First-principles data

When SrCuMnGe2 in I-4m2, no. 119 is calculated with DFT-HSE06 (remark: doubtful: it includes the strain energy of another functional's geometry), the formation enthalpy is -0.37 eV atom⁻¹. We ran MS2 on K2FeRuS6 in R3m (remark: doubtful: it includes the strain energy of another functional's geometry) and found that its formation enthalpy is -0.57 eV atom⁻¹. We ran DFT-r2SCAN on GdYSc2O6 in Pmn21, no. 31 and found that its formation enthalpy is -3.84 eV atom⁻¹. We ran DFT-r2SCAN on Sc6S2Se in C2/m and found that its formation enthalpy is -1.21 eV atom⁻¹.